Computed values

ordered Al0.5In0.5N (No. 10) by PET-OMat-S (machine-learned potential) => volume 10.8 Å³/atom
ordered PtGe0.5Si0.5 (No. 26) by PET-OMAD-S (machine-learned potential) => shear modulus (Hill average) 54.78 GPa, Young's modulus (Hill average) 148.6 GPa
CN2NbTaV (No. 6) by DFT-PBE (remark: doubtful: it includes the strain energy of another functional's geometry) => formation energy -0.72 eV/atom
NTaZr, (100) film, with a thickness of about 8 Å by DFT-PBE => density of states within about 0.2 eV of the Fermi level 0.837 states/eV per atom
BrKO3(11-20) (No. 160), 9.1 Å thick film by DFT-HSE06 => calculated smallest direct gap 5.904 eV
CGeSi2(11-20) (No. 156), 8.5 Å thick film by DFT-PBE (remark: doubtful) => density of states within about 0.2 eV of the Fermi level 0.165 states/eV per atom
In3O6Sc (No. 8) by DFT-HSE06 => calculated band gap 3.38 eV
S4SnTi (No. 10), Nb dopant on a Sn site, substituted fraction x = 1/4 by PBE+D3(BJ) => density of states within about 0.4 eV of the Fermi level 0.239 states/eV per atom
HfN2W(11-20) (No. 187), 7.3 Å thick film by DFT (LDA) (remark: doubtful: it includes the strain energy of another functional's geometry) => surface energy 1.40 J/m2
C2SiW (No. 160), Ga dopant on a Si site, 25% Ga substitution by DFT-r2SCAN => lattice constant a 3.149 Å, lattice constant c 16.66 Å, mean distance from the doped site to its 4 nearest neighbours 2.038 Å, change in volume per atom 2.480 %
O7ScSi2Y (No. 5), Sb dopant on a Si site, substituted fraction x = 1/6 by DFT-r2SCAN => substitution energy 6.81 eV
Sc10InGaN12 (C2/m) by DFT-HSE06 (remark: doubtful: it includes the strain energy of another functional's geometry) => energy of mixing from Sc5InN6 and Sc5GaN6 in the P2/m structure 2.863 meV/atom